{"formula": "CoNiSrF6", "sg": "#163", "xc": "r2SCAN+U", "TC [K]": 2.6, "mean-field critical temperature [K]": 7.2, "paramagnetic Curie temperature θp [K]": 6.6, "total magnon bandwidth W_mag [meV]": 3.1}